{"compound": "reaction Pt(MeCp)* + O* → Pt(cyclo[C(CH2)CHCHCHCH])* + OH* on Pt(111)", "method": "harmonic transition-state theory on RPBE//rev-vdW-DF2", "remark": "an adsorbate's ring lies on the surface, and has nearly left its metal; the barrier may be too low, as DFT didn't follow the whole path", "log10 of the backward rate constant in s⁻¹ (300 °C, per site at unit coverages)": 10.4}
{"compound": "clean (110) surface of molybdenum", "system": "band of the umbrella of CH3 bonded to N (2 modes per cell) at the reacting site before the step NMe2* + H* → HNMe2 (earlier: HNMe2 dissociates at a bond to H), 1.1 nm² surface cell", "method": "rev-vdW-DF2", "remark": "such values missed their lab check in r2SCAN+rVV10", "harmonic wavenumber (intensity-weighted mean) [cm-1]": 1404}
{"compound": "interstitial H in amorphous Ga-Zn oxide (Ga:Zn = 1:5)", "method": "HISS", "remark": "a learned potential made the glass; the activation energy is too high, to judge by measurements", "standard deviation over samples of the long-range migration barrier from the deepest site (charge +1) [eV]": 0.25}
{"compound": "(2×1)-reconstructed Si0.5Ge0.5(100) surface with each dimer atom capped by a single H", "system": "band of the rock of CH3 bonded to Si (mixed with the antisymmetric Si-C stretch of CH3 bonded to Si; the 2nd highest in wavenumber of 3 such; 2 modes per cell) at the reacting site after the step Si-H* + SiMe3(NMe2) → Si-SiMe3* + HNMe2, 1.2 nm² surface cell", "method": "r2SCAN+rVV10", "remark": "one random arrangement of the alloy; the product may have lower forms", "share of the named motion in the band [%]": 56}
{"compound": "Ti3SiC2", "space_group": "P63/mmc", "system": "interstitial Re atom", "method": "DFT (r2SCAN)", "remark": "not checked against measurements", "solution energy (against bulk Re) [eV]": 1.56}
{"compound": "reaction Si2H6* → 2 SiH3* on Co/Si-terminated CoSi(100) precovered with 0.6 iPr-dad per nm²", "system": "1.56 nm² cell, iPr-dad: 1,4-diisopropyl-1,4-diazabutadiene", "method": "rev-vdW-DF2", "remark": "this method missed its lab check on clean surfaces' barriers; it may split as it lands", "activation barrier from the adsorbed reactant [eV]": 0.76}
{"compound": "SiO2 (amorphous, surface OH: 4.1 nm⁻²)", "system": "band of the O-H stretch of OH bonded to Si (one mode per cell) at the reacting site after the step O-H* + O-Ru(EtCp)* → (O)2Ru* + EtCpH (earlier: Ru(EtCp)(dmpd) binds at O-H and loses dmpd as Hdmpd; dmpd = 2,4-dimethylpentadienyl), 1.5 nm² surface cell", "method": "r2SCAN+rVV10", "remark": "one small patch, and a learned potential made the glass; the product may have lower forms", "mean length of the stretching bonds [Å]": 0.961, "Cartesian force constant between the bond's two atoms (along the bond) [eV/Å²]": 50.3}
{"compound": "AlN(10-10) with every top-layer Al capped by one OH group and every top-layer N capped by one H", "system": "recoil ejection of NH from the surface, T = 0 K, supercell area 0.93 nm², one trajectory following a 10.84 eV outward normal recoil of the whole NH species, with its N atom 2.25 Å deeper than the topmost atom and 3 N–Al bonds to the surface", "method": "r2SCAN molecular dynamics", "gain in potential energy (at 95.75 fs) [eV]": 9.25, "gain in potential energy (at 124.25 fs) [eV]": 9.00, "gain in potential energy (at 145.25 fs) [eV]": 9.04}